{"formula": "HCOOH* dissociation into HCO* and OH* on Mo(110) with 2.7 preadsorbed CH2CHCH2 per nm²", "case": "1.12 nm² of surface per periodic cell", "xc": "rev-vdW-DF2", "remark": "this method missed its lab check on clean surfaces' barriers", "reverse activation barrier from the separately adsorbed products [eV]": 1.78, "saddle-point energy with respect to the gaseous reactant [eV]": -1.19, "TS energy shift, covered minus clean surface, gas-referenced [eV]": 0.25}
{"formula": "reaction HCOOH* → HCO* + OH* on Ru(10-15) precovered with 0.6 cymene per nm²", "case": "1.69 nm² cell, cymene: p-cymene", "xc": "rev-vdW-DF2", "remark": "this method missed its lab check on clean surfaces' barriers; the search may have missed a lower arrangement of the layer", "reverse activation barrier from the separately adsorbed products [eV]": 1.49}
{"formula": "surface dissociation step N2(ad) → 2 N(ad) on rhodium(111) with a pre-existing nitrogen coverage of 6.0 atoms per nm²", "case": "1.01 nm² of surface per periodic cell", "xc": "optB88-vdW//rev-vdW-DF2", "remark": "the same calculation in rev-vdW-DF2 missed its lab check on clean surfaces' barriers; the layer rearranges into a lower form than its reference; the layer has a lower arrangement that the search missed", "reverse activation barrier from the separately adsorbed products [eV]": 1.82}